Al4GaP3Se3 [Pmm2]; PBEsol; calculated lowest direct band-gap energy E_dir 0.987 eV
tetragonal Ni6SbSi [P4/mmm]; PBEsol; calculated E_g 0.00 eV
In3Al2P3As2 [R3m]; r²SCAN+D3(BJ); E_f -0.45 eV/atom
tetragonal MgOSc2Y [P4/mmm]; SCAN; E_f -1.34 eV/atom
triclinic Cu2GaInSe2Te2 [P1]; HSE06; calculated lowest direct band-gap energy E_dir 1.110 eV
orthorhombic AuPd [Pmmn]; LDA; average volume per atom 15.3 Å^3/atom
monoclinic BaBeGeO4 [Cm]; MGGAC; electron band mass 0.49 mₑ
trigonal BrH3Sr2 [P-3m1]; SOGGA; minimum optical phonon frequency ω_min at the Γ point (imaginary modes negative) 94.04 cm⁻¹; average high-frequency dielectric constant 4.667; orientationally averaged refractive index in the long-wavelength limit 2.160